When TiMo2CN2 (space group P3m1) is calculated with DFT-PBEsol, the bulk modulus is 334 GPa. We ran DFT-PBEsol on NiSnSb (space group R-3m) and found that its elastic constant C33 is 102.2 GPa, its elastic constant C44 is 37.66 GPa, its Drude plasma energy (mean over directions) is 5.613 eV, its Drude plasma energy (in the basal plane) is 5.386 eV, its Drude plasma energy (along c) is 6.041 eV and its resistivity times mean free path, ρλ (mean over directions) is 11.38 10⁻¹⁶ Ω m². When InScGaAl₂N₅ (space group Cm) is calculated with r2SCAN+D3(BJ)-ATM+SOC (remark: doubtful: it includes the strain energy of another functional's geometry), the formation energy is -1.14 eV per atom. When Sn3SiO8 (space group R-3) is calculated with PET-OMat-S (machine-learned potential), the volume is 10.4 Å³ per atom.